Simulation summary

| Compound | Symmetry | System | Method | Remark | Result |
|---|---|---|---|---|---|
| orthorhombic PbGeSSe | Pmn21 | shear strain of +1.5% between the [001] and [100] directions | DFT (PBE) | - | CBM effective mass 0.17 m0 |
| tetragonal Zn2STe | P-4m2 | -2.25% biaxial strain parallel to (110) | PET-OMAD-S (machine-learned potential) | without LO-TO splitting | highest-frequency Γ mode without LO–TO splitting 273 1/cm |
| trigonal Si7C | P3m1 | -0.8% uniaxial deformation along [11-20] | PET-MAD-S 1.6 (machine-learned potential) | - | energy relative to the unstrained structure 0.517 meV per atom; uniaxial stress (tension positive) -1.199 GPa |
| Pt2SSe | P-6m2 | - | DFT (PBE) | - | volume 18.0 Å3/atom |